Cs2Mg3SnP4 (space group Cm) | Boltzmann equation in r²SCAN | off-diagonal fraction κOD/κL at 300 K (BTE, r2SCAN) 3.81 % | κL,max/κL,min at 300 K (r2SCAN, BTE) 2.36 | lowest principal lattice thermal conductivity at 300 K from the phonon Boltzmann equation with r2SCAN force constants 1.46 W m-1 K-1 | mean relative phonon linewidth at 300 K (BTE, r2SCAN) 1.49 % | average κL (r2SCAN, 300 K) 2.33 W m-1 K-1
ordered Ge0.25Si0.75Te (space group R3m) | Boltzmann equation in r²SCAN+rVV10 | off-diagonal fraction κOD/κL at 300 K (BTE, r2SCAN) 4.43 % | mode-averaged phonon linewidth normalized by frequency at 300 K in r2SCAN with van der Waals corrections 1.7 %
double perovskite Ba2ScTaO6 | Boltzmann equation in r²SCAN | off-diagonal fraction κOD/κL at 300 K (BTE, r2SCAN) 4.89 % | κL,max/κL,min at 300 K (r2SCAN, BTE) 1.00 | lowest principal lattice thermal conductivity at 300 K from the phonon Boltzmann equation with r2SCAN force constants 7.55 W m-1 K-1 | mean relative phonon linewidth at 300 K (BTE, r2SCAN) 1.78 % | average κL (r2SCAN, 300 K) 7.55 W m-1 K-1
Zn3InAlO6 (space group R3m) | Boltzmann equation in r²SCAN | off-diagonal fraction κOD/κL at 300 K (BTE, r2SCAN) 0.89 % | κL,max/κL,min at 300 K (r2SCAN, BTE) 2.04 | lowest principal lattice thermal conductivity at 300 K from the phonon Boltzmann equation with r2SCAN force constants 15.01 W m-1 K-1 | mean relative phonon linewidth at 300 K (BTE, r2SCAN) 1.02 % | average κL (r2SCAN, 300 K) 25.4 W m-1 K-1
zinc-blende ZnS (space group F-43m) | Boltzmann equation in r²SCAN | off-diagonal fraction κOD/κL at 300 K (BTE, r2SCAN) 1.07 % | κL,max/κL,min at 300 K (r2SCAN, BTE) 1.00 | lowest principal lattice thermal conductivity at 300 K from the phonon Boltzmann equation with r2SCAN force constants 36.10 W m-1 K-1 | mean relative phonon linewidth at 300 K (BTE, r2SCAN) 1.78 % | average κL at 300 K (BTE, r2SCAN) 36.10 W m-1 K-1 | r2SCAN orientationally averaged lattice thermal conductivity κ_lat for 20 nm grains at 300 K 4.54 W m-1 K-1; vs experiment: thermal conductivity 0.27 W/(cm K) (cubic, 300 K)
Ag2InAlO4 (space group P-3m1) | Boltzmann equation in r²SCAN | off-diagonal fraction κOD/κL at 300 K (BTE, r2SCAN) 1.44 % | κL,max/κL,min at 300 K (r2SCAN, BTE) 1.25 | lowest principal lattice thermal conductivity at 300 K from the phonon Boltzmann equation with r2SCAN force constants 14.25 W m-1 K-1 | mean relative phonon linewidth at 300 K (BTE, r2SCAN) 2.00 % | average κL (r2SCAN, 300 K) 15.5 W m-1 K-1
Ba4PdO6 (space group R-3c) | Boltzmann equation in r²SCAN | off-diagonal fraction κOD/κL at 300 K (BTE, r2SCAN) 10.81 % | κL,max/κL,min (r2SCAN, 300 K) 1.22 | lattice thermal conductivity along the least conductive direction at 300 K (r2SCAN) 2.65 W m-1 K-1 | mean phonon Γ/ω (r2SCAN, 300 K) 2.3 % | average κL at 300 K (BTE, r2SCAN) 2.85 W m-1 K-1
orthorhombic CaHfO3 (space group Pnma) | Boltzmann equation in r²SCAN | off-diagonal fraction κOD/κL at 300 K (BTE, r2SCAN) 10.00 % | κL,max/κL,min at 300 K (r2SCAN, BTE) 1.17 | lowest principal lattice thermal conductivity at 300 K from the phonon Boltzmann equation with r2SCAN force constants 4.47 W m-1 K-1 | mean relative phonon linewidth at 300 K (BTE, r2SCAN) 2.30 % | average κL (r2SCAN, 300 K) 4.91 W m-1 K-1
BiTa7O19 (space group P-6c2) | Boltzmann equation in r²SCAN | off-diagonal fraction κOD/κL at 300 K (BTE, r2SCAN) 50.54 % | mean relative phonon linewidth at 300 K (BTE, r2SCAN) 6.78 %
Ag2InGaS4 (space group I-4) | Boltzmann equation in r²SCAN | off-diagonal fraction κOD/κL at 300 K (BTE, r2SCAN) 12.39 % | κL,max/κL,min at 300 K (r2SCAN, BTE) 1.10 | lowest principal lattice thermal conductivity at 300 K from the phonon Boltzmann equation with r2SCAN force constants 0.79 W m-1 K-1 | mean relative phonon linewidth at 300 K (BTE, r2SCAN) 3.53 % | average κL at 300 K (BTE, r2SCAN) 0.84 W m-1 K-1
BiS2 (space group C2/m) | Boltzmann equation in r²SCAN+rVV10 | off-diagonal fraction κOD/κL at 300 K (BTE, r2SCAN) 11.89 % | κL,max/κL,min at 300 K (r2SCAN, BTE) 3.45 | lowest principal lattice thermal conductivity at 300 K from the phonon Boltzmann equation with r2SCAN force constants 0.72 W m-1 K-1 | mean relative phonon linewidth at 300 K (BTE, r2SCAN) 4.28 % | average κL at 300 K (BTE, r2SCAN) 1.63 W m-1 K-1
Gd2MoO6 (space group C2/c) | Boltzmann equation in r²SCAN | off-diagonal fraction κOD/κL at 300 K (BTE, r2SCAN) 20.00 % | mean phonon Γ/ω (r2SCAN, 300 K) 2.5 %
CaAs2P (space group P-1) | Boltzmann equation in r²SCAN+rVV10 | off-diagonal fraction κOD/κL at 300 K (BTE, r2SCAN) 2.92 % | mean relative phonon linewidth at 300 K (BTE, r2SCAN) 1.68 %
Cu2Ga2TeSe3 (space group C2) | Boltzmann equation in r²SCAN | off-diagonal fraction κOD/κL at 300 K (BTE, r2SCAN) 1.51 % | κL,max/κL,min at 300 K (r2SCAN, BTE) 1.17 | lowest principal lattice thermal conductivity at 300 K from the phonon Boltzmann equation with r2SCAN force constants 6.50 W m-1 K-1 | mean relative phonon linewidth at 300 K (BTE, r2SCAN) 1.71 % | average κL at 300 K (BTE, r2SCAN) 7.05 W m-1 K-1
Sr2SCl2 (space group R-3m) | Boltzmann equation in r²SCAN+rVV10 | off-diagonal fraction κOD/κL at 300 K (BTE, r2SCAN) 2.88 % | κL,max/κL,min at 300 K (r2SCAN, BTE) 4.74 | lowest principal lattice thermal conductivity at 300 K from the phonon Boltzmann equation with r2SCAN force constants 0.99 W m-1 K-1 | mean relative phonon linewidth at 300 K (BTE, r2SCAN) 2.02 % | isotropically averaged lattice contribution to the thermal conductivity at 300 K (vdW-corrected r2SCAN) 3.47 W m-1 K-1
Cu2Ta4O11 (space group C2/c) | Boltzmann equation in r²SCAN | off-diagonal fraction κOD/κL at 300 K (BTE, r2SCAN) 48.86 % | κL,max/κL,min at 300 K (r2SCAN, BTE) 1.71 | lowest principal lattice thermal conductivity at 300 K from the phonon Boltzmann equation with r2SCAN force constants 1.22 W m-1 K-1 | mean relative phonon linewidth at 300 K (BTE, r2SCAN) 7.05 % | average κL at 300 K (BTE, r2SCAN) 1.51 W m-1 K-1